Computed values

According to r2SCAN molecular dynamics, the recoil ejection of O from the surface of clean Al(110) + 4.4 O/nm² (outermost O atom with 2 O-Al bonds to the surface, 10.63 eV recoil along the outward surface normal, 0.90 nm² cell, 0 K, single trajectory) has a force pulling the O back (at 62.41 fs) of 0.65 eV/Å, a force pulling the O back (at 79.08 fs) of 0.45 eV/Å and a force pulling the O back (at 100.08 fs) of 0.30 eV/Å.